First-principles data

Within rev-vdW-DF2, an ordered monolayer of the amine C18H39N (R-NH2 → RNH2*, R = octadecyl) on pristine Ir(111) (1-molecule cell, 5.24 molecules/nm²) (remark: not checked against measurements) is found to have a bare-surface work function Φ_0 of 5.79 eV.

The Si(La)–F(O) center in hexagonal lanthanum sesquioxide (charge +2, at a 6-fold site of O, Cs symmetry, atom: the defect's Si, with 4 O as neighbours) was studied in r²SCAN, where its largest eigenvalue of the on-site force-constant matrix (all other atoms held fixed) equals 43.0 eV/Å², its middle eigenvalue of the on-site force-constant matrix with all other atoms held fixed equals 42.7 eV/Å² and its minimum principal value of the onsite force-constant tensor Φ_ii (all other atoms clamped) equals 33.9 eV/Å².

La on Zr's site next to Sr on Hf's site in HfZrO4 [Pc] (polar orthorhombic phase, Hf and Zr in alternate (001) planes, charge 0, spin 1/2, about C1 symmetry, nucleus: Hf with 7 O at 2.06 to 2.23 Å, 3.19 Å from the atom with the most spin) was studied in DD-PBE0 on HSE06 geometries (remark: the defect's images may have set the spin's place), where its atomic spin population (Voronoi partitioning) equals -0.006 electrons.

Within r²SCAN, Cr segregant at the N-terminated Cu(111)/TiN(111) coincidence interface (most open Cu site, solute density 1/0.66 nm⁻², coincidence cell 4:3, twist 30°, ε(TiN) = -2.4%, -2.4%) (remark: not checked against measurements; an idealized interface, with no sites tried inside the TiN; the two sides sheared, so it depends on the coverage) is found to have an E_seg relative to a substitutional site in bulk Cu (negative if bound) of -0.02 eV.

the reaction Cu(dmap)2(a) → Cu(CH3N(CH3)CH2CH(CH2)O)(dmap)(a) + H(a) on Al-terminated θ-CuAl2(001) predosed with 5.5 C2H5 per nm² (1.83 nm² cell, dmap: 1-dimethylamino-2-propoxide) was studied in harmonic transition-state theory on optB88-vdW//rev-vdW-DF2 (remark: the same calculation in rev-vdW-DF2 missed its lab check on clean surfaces' barriers; the surface itself rearranges; the layer rearranges into a higher form than its reference, and a lower one may exist; may be too fast, as any rise to the separated fragments isn't counted), where its log10 γ (reaction probability per gas-phase collision with the surface, no blocking by the layer, 300 °C) equals -9.0.

A free-standing (101) slab, 0.78 nm thick, of ditantalum silicide (Ta2Si) [#140] (12 atomic layers, Ta termination top and bottom, bulk-truncated d_12(Ta–Si) = 0.34 Å) was studied in RPBE on rescaled r2SCAN geometries (remark: this method missed its lab check on elements' work functions), where its WF equals 3.91 eV.

The etch step (*O)Si(OH)3 + H2O(g) + H2O(g) → *OH + H2O(g) + Si(OH)4(g) (H2O breaking the last Si-O back bond, with a second H2O as the proton's relay; once the site has reacted with 1 H2O) on a-SiO2 with 4.1 OH/nm² (Si site with initial Si–O bond lengths of 1.61, 1.62, 1.63 and 1.64 Å, cell area 1.45 nm²) was studied in RPBE//r2SCAN+rVV10 (remark: r2SCAN+rVV10 missed its lab check on barriers; a higher saddle may lie on the way; one patch of a glass that a learned potential made; one site of one small amorphous model; the surface is metastable, as it has a lower form), where its forward activation barrier starting from the adsorbed reactant equals 2.13 eV, its relative energy of the transition state, with the separated reactants as zero equals 1.76 eV, its reverse barrier from the adsorbed products equals 1.98 eV and its largest cumulative energy rise from any state to a later one on the reaction and desorption pathway equals 2.13 eV.

Within ωB97X-D3(BJ), the transition state of the gas-phase ligand exchange Co(tmeda)Cl2 + SiH2Cl2 → CoH(tmeda)Cl + SiHCl3 (quartet path; tmeda: tetramethylethylenediamine) is found to have an unsigned imaginary frequency ν_i of 29 1/cm, a d(Co–Si) of the additional bond between the reactants of 2.88 Å, a Mayer bond order (MBO) of the additional Co–Si bond linking the reactants of 0.22, a sum of Hirshfeld charges on the atoms of the first reactant of 0.26 e and a summed atomic spin populations Σρ_spin of the reactant 1 fragment of 2.92.

A Ga atom (neighbours O at 1.87, 1.88, 1.99 and 2.00 Å; H at 1.63 Å; nearest metal Ga at 2.89 Å; 1.63 Å from the defect) at an O vacancy holding one H (charge -1; as H on metal; the missing O was bonded to 2 Ga and 1 Zn; nearest metals Zn at 1.8 Å, Ga at 1.8 Å, Ga at 2.4 Å, Ga at 3.0 Å and Ga at 3.2 Å) in amorphous Ga-Zn-O with Ga:Zn = 2:1 was studied in r2SCAN ΔSCF (remark: not checked against measurements; a learned potential made the glass; it may ionize in a larger cell; metals trap two of the electrons; without the cell's charged background, about 0.2 eV higher per unit of positive charge), where its Ga 2p core-level binding energy shift relative to the Ga average in the defect-free film equals -0.15 eV.

SiH3SiHSiH3 at Ni-terminated Ni2Si(100) (δ phase, b < a < c axis convention) precovered by 2.9 PF3 per nm² (supercell area of 1.05 nm²) was studied in r2SCAN+rVV10//rev-vdW-DF2 (remark: the same calculation in rev-vdW-DF2 missed its lab check on clean surfaces; the layer rearranges into a higher form than its reference, and a lower one may exist; an adsorbate has partly split), where its formation energy referenced to gas-phase SiH4 and H2 equals -3.39 eV.

SrZrO3 perovskite (1 Mg_Zr + 1 O vacancy per 8 f.u.) (lowest-energy configuration found, zero stress, space group P1, pseudocubic axes a ≤ b ≤ c, single-domain response at 0 K and constant strain) was studied in r2SCAN+rVV10 with PBEsol's Born charges and ε∞ (remark: this method missed its lab check), where its smallest eigenvalue of the static dielectric tensor equals 24.5, its middle eigenvalue of the static dielectric tensor equals 29.0 and its maximum static dielectric eigenvalue ε_max equals 33.8.

cadmium monosulfide (CdS) [#216] ([100] tensile deformation with full transverse and shear relaxation) was studied in r²SCAN, where its small-strain Young's modulus equals 26.6 GPa.

O_i defect in amorphous Ga-Zn oxide, cation ratio Ga:Zn = 1:2 (charge -1, with O bonded to Zn at 1.93 Å, Zn at 1.98 Å, Zn at 1.99 Å, Zn at 2.13 Å) was studied in r²SCAN (remark: a learned potential made the glass), where its Bader charge on that O atom equals -1.08 e.

Within r2SCAN on HSE06 geometries, the Sc(Zr)–Nb(Zr) center in baddeleyite (zirconium(IV) oxide) (charge +1, spin 1/2, about C1 symmetry, nucleus: Sc with 7 O at 2.12 to 2.31 Å, part of the defect, 2.2 Å from the atom with the most spin) (remark: transition-metal guests' couplings missed their lab check; a lower, rearranged state exists) is found to have a Fermi contact hyperfine coupling of ⁴⁵Sc of -13.9 MHz and a b(⁴⁵Sc) (where A_∥ = a + 2b) of 0.43 MHz.

Within r2SCAN+rVV10, the reaction Ga(C2H5)3(g) + NH2* → NH(Ga(C2H5)2)* + C2H6(g) (exchange with a surface group; the two bonds swap partners) at a surface Al atom on AlN (10-10) surface, otherwise clean (with an H-terminated N neighbour, 1.23 nm² supercell) (remark: not checked against measurements; crowded by its periodic images) is found to have a surface reaction barrier from the adsorbed reactant, E_act of 1.82 eV, a ΔE‡ measured from the infinitely separated reactants of -0.36 eV and a reverse barrier from the adsorbed products of 1.61 eV.

Within RPBE//rev-vdW-DF2, the reaction cyclo[CH(SiH3)CHCHCHCH]* → (Cp)* + SiH3* on Ni/Si-terminated NiSi(010) (axes b < a < c) is found to have an E_a from the adsorbed reactant of 1.27 eV and a saddle-point energy with respect to the gaseous reactant of 0.23 eV.